Computed values

Within RPBE//r2SCAN+rVV10, the ligand transfer F* + BBr3 → Br* + BFBr2, which hands Br to a top In atom (originally bonded to 6 F) on InF3(01-12) (1.17 nm² cell) (remark: not checked against measurements; includes a rearrangement after desorption) is found to have a desorption energy of the gaseous product of -0.53 eV.
Within DD-r2SCAN, the complex formed by an Au substitutional and vanadium at an interstitial site in diamond cubic Si (most favourable atomic arrangement for each defect charge) is found to have a relaxation volume (charge -1, Fermi level at the valence band top) of 8.8 Å³, a relaxation volume (charge -1, Fermi level at the conduction band bottom) of 11.5 Å³, a slope of the formation energy with tensile biaxial strain in the (001) plane (charge -1, Fermi level at the valence band top) of -69 meV/%, a slope of the formation energy with tensile strain under uniaxial stress along [110] (charge -1, Fermi level at the valence band top, minimum over orientations) of -58 meV/% and a slope of the formation energy with tensile strain under uniaxial stress along [110] (charge -1, Fermi level at the valence band top, maximum over orientations) of -7 meV/%.
The etch step (*N)2Si(OH)2 + H2O(g) + H2O(g) → (*N)Si(OH)3 + *NH + H2O(g) (H2O breaking the Si-N back bond, with a second H2O as the proton's relay; once the site has reacted with 1 H2O) on amorphous Si3N4 surface terminated with 4.3 NH2 and 4.3 NH per nm² (Si site, starting coordination 2 O (1.63, 1.66 Å) + 2 N (1.75, 1.79 Å), rupture of the 1.75 Å bond, lateral cell area 1.16 nm²) was studied in r2SCAN+rVV10 (remark: one patch of a glass that a learned potential made; one site of one small amorphous model; the surface is metastable, as it has a lower form), where its zero-point correction to the activation barrier (from the adsorbed state) equals -0.11 eV, its zero-point correction to the transition-state energy (relative to the separated reactants) equals 0.12 eV and its zero-point correction to the co-adsorption energy of both molecules before reaction equals 0.23 eV.
Within HSE06, O interstitial near the amorphous SiO2/amorphous InGaZnO4 interface (1.8 Å inside a-SiO2 from interface 1, Si coordination number 2 (q = +2) and 2 (q = -2)) (remark: one site in one model; includes a wider rearrangement of the stack; the defect moves or rebonds away from this site; not converged with the cell's size; an unsure charge correction; its depth differs with its charge; this method missed its lab check) is found to have a transition level above valence band of amorphous InGaZnO4 (+2/0) of 1.09 eV, a transition level below conduction band of amorphous InGaZnO4 (+2/0) of 1.53 eV, a transition level above valence band of amorphous SiO2 (+2/0) of 1.59 eV and a transition level below conduction band of amorphous SiO2 (+2/0) of 5.88 eV.
Within r2SCAN with HSE06 band edges, Re_Be in alpha-BeO (under the most favourable growth conditions for the dopant, Δμ_Re = 0 eV and Δμ_Be = -3.48 eV relative to the elemental phases) (remark: not checked against measurements) is found to have a formation energy with Fermi level at valence band top (charge +1) of 2.94 eV, a formation energy with Fermi level at valence band top (charge 0) of 8.30 eV, a formation energy with Fermi level at valence band top (charge -1) of 14.88 eV, a formation energy with Fermi level at valence band top (charge -2) of 22.68 eV and a formation energy with Fermi level in mid gap of 7.72 eV.
An O atom (bonded to 1 In and 3 Ga; 2.75 Å from the defect) at an O vacancy (charge 0; the missing O was bonded to 3 In and 1 Ga; nearest metals In at 1.7 Å, Ga at 2.1 Å, In at 2.3 Å, In at 2.4 Å and Ga at 3.0 Å) in non-crystalline In-Ga oxide of metal composition In:Ga = 1:2 was studied in LAK on r2SCAN geometries (remark: such values missed their lab check; a learned potential made the glass), where its quadrupole coupling C_Q of ¹⁷O equals -1.53 MHz.
Within HSE06, an O vacancy with 2 La in place of 2 Hf beside it near the interface of amorphous HfO2 on amorphous SiO2 (2.7 Å into the amorphous HfO2 from interface 1) (remark: one site in one model) is found to have a net spin moment (charge state -1) of 1 μB and a largest Hirshfeld spin of one atom, on Hf (charge state -1) of 0.28 μB.
CSi (#216) ([100] tensile test at a constant confining pressure of 4 GPa, other stresses relaxed, stress and strain measured from the hydrostatically compressed state) was studied in r2SCAN, where its strain enthalpy (at 15% tensile strain) equals 266.2 meV/atom, its strain enthalpy (at 17.5% tensile strain) equals 361.7 meV/atom, its strain enthalpy (at 20% tensile strain) equals 470.3 meV/atom, its strain enthalpy (at 22.5% tensile strain) equals 591.1 meV/atom, its strain enthalpy (at 25% tensile strain) equals 722.9 meV/atom and its strain enthalpy (at 27.5% tensile strain) equals 864.5 meV/atom.